Simulation summary

Within DD-r2SCAN, P on Si's site next to Sn on Si's site in alpha-quartz SiO2 [P3221] (net spin 1 μB at charge 0 and 0 μB at charge -1, in a metastable form at charge -1) is found to have a (1-/0) CTL above the VBM of 7.13 eV and a (1-/0) CTL below the CBM of 3.45 eV.
Within ωB97M-V//r2SCAN+rVV10, the etch step *Ga + *OH + HBr(g) → *Ga-Br + H2O(g) (HBr turning OH into H2O) on GaN(0001) surface with 3/4 ML OH and 1/4 ML H2O atop the surface Ga atoms (1.05 nm² supercell) (remark: not checked against measurements; a better way to the gas may need less; a higher saddle may lie on the way; other bonds change too; the polar slab has an unscreened field; the saddle covers only a later part of the step; the saddle may be that of another motion; the surface is metastable, as it has a lower form) is found to have an overall activation barrier including product desorption (maximum energy increase from any state to a subsequent one) of 0.19 eV.
Within r2SCAN on HSE06 geometries, Ga on Zr's site next to Sc on Zr's site in monoclinic ZrO2 [P21/c] (charge -1, spin 1/2, about C1 symmetry, nucleus: Zr with 7 O at 2.05 to 2.29 Å, 4.75 Å from the atom with the most spin) (remark: this charge is never the stable one; the isotropic part is numerically unsure by about 3 MHz; the isotropic part lacks core polarization; in a test radical the isotropic part was over 25% off the all-electron value) is found to have an isotropic ⁹¹Zr HFCC of -0.59 MHz.
Within r2SCAN+rVV10, (Ca, Sn)-codoped AlN in the rocksalt structure (4.17% and 4.17% of cation sites, respectively) (fully relaxed Al44Ca2Sn2N48 supercell, one special quasi-random structure) (remark: this method missed its lab check) is found to have a relative energy (wurtzite phase = 0) of 340.7 meV per formula unit.